Computed values

When the (21-34) surface of Y3IrO6 in R-3 (ending in YO2 over YIrO2, from the bulk band edges) is calculated with HSE, the valence band maximum below the vacuum level is 4.38 eV. When the (111) surface of MnSc2O4 in Fd-3m (ending in half a plane of Sc over Mn, from the bulk band edges) is calculated with r2SCAN+U, the valence band maximum below the vacuum level is 3.53 eV.